DFT results

MACE-MPA-0 (machine-learned potential) gives lithium bismuthate (space group R-3) an average volume per atom of 13.0 Å³/atom.
PBEsol gives Ir3Pt (space group Pm-3m) a D(E) averaged from about 0.4 eV below to about 0.4 eV above EF of 1.213 states/eV per atom, an isotropically averaged Drude plasma energy of 9.482 eV, a directionally averaged resistivity–mean free path product of 3.624 10⁻¹⁶ Ω m² and a mixing energy relative to Pt and Ir in the Fm-3m structure of 91.28 meV atom⁻¹.
HSE06 gives a (101)-oriented lanthanum oxytelluride surface (space group I4/mmm) (11.8 Å film) an EA of 1.07 eV.
HSE06 predicts that a (11-20) surface slab of germanium(II) telluride (about 8 Å thick, with Pb for the outermost Ge) has an EA of 3.48 eV.
SevenNet-l3i5 (machine-learned potential) gives AgCuAs2S2 (space group Pmn2_1) an isotropic shear modulus μ (Hill approximation) of 16.33 GPa and a VRH-averaged elastic modulus E of 44.44 GPa.
PBE predicts that a (10-10)-oriented TiPdGe surface (space group P-62m) (15.1 Å film) has a D(E) averaged from about 0.2 eV below to about 0.2 eV above EF of 0.722 states/eV per atom.
LDA gives Pb3SnI8 (space group P2/m) a directionally averaged hole effective mass (harmonic mean) of 0.967 mₑ.
MACE-MPA-0 (machine-learned potential) gives a neutral Mo vacancy defect (site 1 of 2) in molybdenum monophosphide (space group P6_3/mmc) (32-atom cell, Mo-rich) a formation energy of 2.39 eV.
PBE0+D4 predicts that a sheet of In4Te2SeS (space group Pm) (1 layer) has an EA of 3.68 eV.
PBEsol predicts that S substituting for N (next to 3 Hf and 3 Zr) in HfZrTiN3 (space group P3m1) (8.33% S) has a D(E) averaged from about 0.4 eV below to about 0.4 eV above EF of 0.365 states/eV per atom.
PBE gives KH3F4 (space group R-3c) an a-axis lattice constant of 7.434 Å and a length of lattice vector c of 12.90 Å. Measurements on it find a = 7.458, c = 11.818 Å (173 K).
r2SCAN gives Zn substituting for Cd in B1 cadmium monosulfide (1 in 16) a calculated widest DOS gap near the Fermi level EF of 0.717 eV and a calculated energy gap between occupied and unoccupied states of 0.717 eV. As measured, undoped CdS (P63mc) has a band gap of 2.41 eV.